Computed values

L12 Al3Ti in No. 221, +1% (001) biaxial strain by GGA-PBEsol -> lowest ω_opt(Γ) (< 0 if imaginary) 251.7 cm^-1